{"formula": "WO3", "sg": "P-421m", "xc": "DFT-HSE06", "calculated largest Eg near the Fermi energy [eV]": 2.378, "calculated occupied-unoccupied gap [eV]": 2.378, "measured": "WO3 (P21/c): band gap = 2.8 eV (approximate)"}
{"formula": "Al6BP7", "sg": "R3m", "case": "Se substituting for P (site 4 of 7), 1 in 21", "xc": "DFT-HSE06", "calculated largest Eg near the Fermi energy [eV]": 1.459, "calculated occupied-unoccupied gap [eV]": 0.000, "maximum local spin moment [μB]": 0.041}
{"formula": "Zr2N2O", "sg": "I4/mmm", "case": "neutral N interstitial, 25-atom cell", "xc": "DFT-r2SCAN", "calculated largest Eg near the Fermi energy [eV]": 1.291, "calculated occupied-unoccupied gap [eV]": 1.291}
{"formula": "Al₂Ga₆As₇Sb", "sg": "Pmm2, #25", "case": "neutral Ga vacancy (VGa) (site 3 of 3), 32-atom cell", "xc": "DFT-HSE06", "calculated largest Eg near the Fermi energy [eV]": 0.764, "calculated occupied-unoccupied gap [eV]": 0.000}
{"formula": "4H-SiC", "sg": "P63mc", "case": "Na substituting for Si (site 2 of 2), 1 in 16", "xc": "DFT-r2SCAN", "remark": "doubtful", "calculated largest Eg near the Fermi energy [eV]": 0.556, "measured": "undoped SiC (4H, P63mc): band gap = 3.3 eV (indirect)"}
{"formula": "Mg₃BN₃", "sg": "P4/mmm, #123", "case": "P atom occupying a N lattice site (PN) (6-fold site), 1 in 24", "xc": "HISS", "calculated largest Eg near the Fermi energy [eV]": 1.314, "calculated occupied-unoccupied gap [eV]": 1.314}
{"formula": "Mn₂La₃Sb₃O₁₄", "sg": "R3̄m, #166", "xc": "PBE0", "calculated largest Eg near the Fermi energy [eV]": 3.065, "calculated occupied-unoccupied gap [eV]": 3.065, "maximum local spin moment [μB]": 4.450}
{"formula": "PdCa₄O₆", "sg": "R3̄c, #167", "case": "K atom occupying a Ca lattice site (KCa) (6-fold site), 1 in 16", "xc": "DFT-HSE06", "calculated largest Eg near the Fermi energy [eV]": 3.433, "calculated occupied-unoccupied gap [eV]": 0.000}